HSE06 run on Bi2Ir2TeS (space group P2_1) finished: mean nearest-neighbour (NN) distance of tellurium for a coordination number of 4 = 2.666 angstrom, mean nearest-neighbour (NN) distance of sulfur for a coordination number of 4 = 2.563 angstrom
LDA run on Cu2YSi2 (space group I4/mmm) (remark: doubtful: it includes the strain energy of another functional's geometry) finished: ΔHf = -0.66 eV/atom
PET-MAD-S 1.6 (machine-learned potential) run on Zn3Y2 (space group Cmcm) finished: θD from the mean sound velocity = 273.4 K
HSE06 run on AmOCl (space group P4/nmm) (remark: doubtful) finished: calculated band gap Eg = 2.15 eV
HSE06 run on PdTi(110) slab (space group P4/mmm), 9.9 Å slab (remark: doubtful: it includes the strain energy of another functional's geometry) finished: surface energy = 2.00 J/m2
BEEF-vdW run on AlGa3P2Sb2(11-20) slab (space group R3m), 10.2 Å slab finished: VBM depth below vacuum = 5.06 eV
HSE06+D3(BJ) run on ReTa2S5Se (space group Cm), atomically thin sheet, 1-layer slab (remark: doubtful: it includes the strain energy of another functional's geometry) finished: ΔHf = -0.97 eV/atom
r2SCAN run on Ti2Al2BaO8(10-11) slab (space group P-3), 8.2 Å slab finished: calculated lowest direct bandgap = 4.757 eV
PET-OMAD-S (machine-learned potential) run on Ru2Sr2As2N (space group C2/m), phosphorus substituting for arsenic (P(As)), substituted fraction x = 1/8 finished: substitutional energy = -0.46 eV
r2SCAN run on Sr2Ni2As2N (space group C2/m), (010) surface, 9.9 Å film finished: N(E) within ~0.2 eV of EF = 0.552 states/eV per atom
LDA run on CdLi2Ag2Au4 (space group C2/m) (remark: doubtful: it includes the strain energy of another functional's geometry) finished: ΔHf = -0.29 eV/atom
HSE12s run on NpO2F2 (space group R-3m), atomically thin sheet, 2-layer slab finished: total magnetic moment per atom = 0.20 μB per atom